Calculated properties

Task: estimate the G0W0@ωB97X-D3(BJ)//ωB97X-D3(BJ) result for gaseous TiCl4(SMe2) (name: tetrachloro(dimethyl sulfide)titanium) (remark: not checked against measurements).
Answer: binding energy of occupied level 1 (counted from the highest, with levels of like energy grouped) 10.0 eV, binding energy of occupied level 2 (counted from the highest, with levels of like energy grouped) 11.0 eV, binding energy of occupied level 3 (counted from the highest, with levels of like energy grouped) 11.4 eV, binding energy of occupied level 4 (counted from the highest, with levels of like energy grouped) 12.3 eV, binding energy of occupied level 5 (counted from the highest, with levels of like energy grouped) 12.5 eV and binding energy of occupied level 6 (counted from the highest, with levels of like energy grouped) 12.8 eV

Task: estimate the r²SCAN molecular dynamics result for the recoil ejection of HfF from the surface of HfO2(-111) (monoclinic), bare slab with 0.8 HF per nm² added (outward-normal kick to the whole HfF group incl. shared ligands, 6 Hf-O and 1 F-Hf bonds to the surface, Hf 1.71 Å below the highest atom, 1.31 nm² cell, 0 K) (remark: not checked against measurements; may be off, as the trajectory didn't conserve energy well).
Answer: outward kinetic energy left to the HfFO(OH) once it has escaped (estimated after a recoil of 16.88 eV) 0.06 eV

Task: estimate the r²SCAN+rVV10 result for the etch step SF6(g) → 2 F (each on 1 Ti) + SF4 (on 1 Ti), where the SF4 is held only through its F, with no bond from its S to the surface (SF6 breaking its S-F bond) on bare TiO2-terminated tetragonal SrTiO3(001) (surface area of 1.21 nm² per cell).
Answer: Bader charge of the reacting Ti atom at the transition state 2.34 e, Bader charge of the reacting O atom at the transition state -1.21 e, Bader charge of the reacting S atom at the transition state 3.33 e and Bader charge of the reacting F atom at the transition state -0.60 e

Q: What does DD-PBE0 on HSE06 geometries give for Se on O's site in monoclinic ZrO2 (P21/c) (charge -1, spin 1/2, on the O site with 3 Zr at a mean 2.09 Å, about C1 symmetry, nucleus: Zr with 7 O at 2.04 to 2.34 Å and 1 Se at 3.42 Å, 4.03 Å from the atom with the most spin)?
A: The net spin on the atom (in its Voronoi cell) is 0.027 electrons.

Task: estimate the HSE06 (partly with r²SCAN force constants) + T-matrix and Boltzmann transport result for Bi on Ga's site in wurtzite GaN (P63mc) (charge +2, no free-carrier scattering, 1e20 defects/cm³, averaged over directions) (remark: the same calculation in r2SCAN missed its lab check on dopants that give free carriers; the defect's scattering is probably a little low; from a small supercell, whose images affect the defect strongly).
Answer: lattice thermal conductivity at 200 K 127 W/(m K), lattice thermal conductivity at 400 K 75.3 W/(m K) and lattice thermal conductivity at 600 K 56.1 W/(m K)

Task: estimate the DFT (r2SCAN) result for an O atom (bonded to 1 In and 2 Ga; 3.47 Å from the defect) at interstitial H (charge -1; as a hydroxyl; nearest metals Ga at 2.4 Å, Ga at 2.6 Å, In at 2.7 Å, Ga at 2.9 Å and In at 2.9 Å) in amorphous In-Ga-O with In:Ga = 1:2 (remark: not checked against measurements; a learned potential made the glass; metals trap two of the electrons, and in HSE06 such forms are almost never as stable as charge +1; includes a lasting rearrangement of the glass; without the cell's charged background, about 0.2 eV higher per unit of positive charge; with the core hole its sign may differ).
Answer: initial-state O 1s binding-energy shift (relative to its element's mean in the defect-free film) -0.16 eV and initial-state O 1s binding-energy shift (relative to the same atom without the defect) -0.57 eV

Q: What does binary-encounter-Bethe (BEB) theory on G0W0 levels//ωB97X-D3(BJ) give for gaseous HNEtMe (name: ethylmethylamine) (remark: not checked against measurements)?
A: The electron-impact ionization rate coefficient (Maxwellian electrons, kT = 2 eV) is 2.6e-16 m³/s, the electron-impact ionization rate coefficient (Maxwellian electrons, kT = 3 eV) is 2.1e-15 m³/s, the electron-impact ionization rate coefficient (Maxwellian electrons, kT = 5 eV) is 1.4e-14 m³/s and the electron-impact ionization rate coefficient (Maxwellian electrons, kT = 10 eV) is 7.8e-14 m³/s.

Task: estimate the DFT (r2SCAN) result for an O vacancy with added H and F near the interface of SiO2 on Si(001) (model 2) (distance from interface 1 into the Si: 0.8 Å) (remark: one site in one model; shallow levels aren't counted).
Answer: stable charge across the gap of Si 0.00 e

Task: estimate the DFT (r2SCAN) result for Li migration by the vacancy mechanism in MoC (P-6m2) (on Mo's site, paired with a vacancy of Mo) (remark: not checked against measurements).
Answer: solute-vacancy binding energy (positive if they attract) 0.42 eV

Q: What does DFT (r2SCAN) give for a free-standing (110) slab, 1.82 nm thick, of titanium disilicide (No. 63) (32 atomic planes, both surfaces truncated at the Si plane 0.40 Å above the next Si plane) (remark: this method missed its lab check on elements' work functions)?
A: The work function is 5.00 eV.

Task: estimate the r²SCAN on r²SCAN+rVV10 geometries result for the reaction Si-O + H2O → Si-OH + H-O of one molecule with one Si-O bond in amorphous TiSi2O6 (at one 1.64 Å bond picked for a low product, with the attacked Si bonded to 4 O, and the leaving O to 1 Si and 1 Ti at an angle of 140° to the bond) (remark: barely checked against measurements; a learned potential made the glass; other bonds change too; probably about 0.2 eV too low, to judge by coupled cluster on molecules; the search is unsure in glasses with a metal; includes the molecule's move from another atom, where it may react more easily).
Answer: activation barrier (from the molecule's lowest state beside the bond) 1.13 eV

Q: What does PBEsol on r²SCAN geometries give for interstitial Ge diffusion in niobium(III) nitride (No. 187) (remark: not checked against measurements)?
A: The migration barrier (within the (001) plane) is 2.34 eV, the upper bound on the migration barrier (in all three dimensions) is 3.77 eV, the solution energy at the highest saddle (against bulk Ge) is 11.80 eV, the energy of the true interstitial above the lowest form, where it takes a host atom's site is 1.69 eV and the migration barrier as a true interstitial, never resting on a host atom's site is 1.89 eV.